Calculated properties

* amorphous SiO<sub>2</sub> with a surface OH concentration of 4.1 per nm², reaction O-H* + (O)2Si(SiCl3)Cl* → (O)3Si(SiCl3)* + HCl (later ligand exchange; following O-H* + Si2Cl6 → O-Si(SiCl3)Cl2* + HCl and then O-H* + O-Si(SiCl3)Cl2* → (O)2Si(SiCl3)Cl* + HCl; the grafted Si is bonded to two O of the surface; SiCl3 = trichlorosilyl), slab model with a 1.45 nm² lateral cell: ωB97M-V//r2SCAN+rVV10 (remark: not checked against measurements; may be largely strain; one patch of a glass that a learned potential made) overall reaction energy, products separated 2.06 eV, ΔE(ads. products), pre-desorption reaction energy 1.83 eV, E<sub>des</sub> (product) 0.23 eV
* indium gallium zinc oxide (space group P2/m), V<sub>Zn</sub>-Hf<sub>In</sub>, Ga and Zn ordered in rows, charge 0, spin 1/2, on the In site with 6 O at a mean 2.19 Å, about C1 symmetry, nucleus: Zn with 4 O at 1.97 to 1.99 Å, 1.99 Å from the atom with the most spin: HSE06 (remark: this charge is never the stable one) C<sub>Q</sub>(⁶⁷Zn) 10.4 MHz, asymmetry parameter η 0.42, N↑ − N↓ in the atom's Voronoi cell 0.001 electrons, s-orbital spin population in the atom's PAW sphere -0.004 electrons, N<sub>p</sub>↑ − N<sub>p</sub>↓ in the atom's PAW sphere -0.006 electrons, atomic d spin population ρ<sub>d</sub> (PAW sphere) 0.010 electrons